crystal	symmetry	case	theory	result
YMn₂GeSi	I4mm, #107	(100)-oriented surface, d_slab = 5.8 Å	r2SCAN	electronic density of states near the Fermi level (within about 0.2 eV) 0.661 states/eV per atom; spin polarization around the Fermi energy -17.19 %; maximum local spin moment 3.439 μB
MgTi₂Ga₂	P4/mbm, #127	(100)-oriented surface, d_slab = 10.4 Å	r2SCAN+rVV10	electronic density of states near the Fermi level (within about 0.2 eV) 0.808 states/eV per atom
ScRhPtIn	I-4m2, #119	-	PBEsol	electronic density of states near the Fermi level (within about 0.2 eV) 0.284 states/eV per atom; Fermi-surface average of vF 7.093 10⁵ m/s; shear modulus (VRH average) 69.30 GPa; E_Hill 182.7 GPa; elastic stiffness coefficient c11 229.1 GPa; elastic stiffness coefficient c12 119.9 GPa
Bi₃Se₃O	P6₃/m, #176	(0001)-oriented surface, d_slab = 12.1 Å	HSE06	electronic density of states near the Fermi level (within about 0.2 eV) 0.317 states/eV per atom